First-principles data

At the DD-RSH-CAM level, substitutional As on the O site in Y$_{3}$Al$_{5}$O$_{12}$ garnet shows a distance from the As atom to its nearest neighbour, Al (charge 0) of 2.22 Å, a displacement of the As atom from the lattice site (charge 0) of 0.42 Å, a distance from the As atom to its nearest neighbour, Al (charge -1) of 2.19 Å and a displacement of the As atom from the lattice site (charge -1) of 0.43 Å.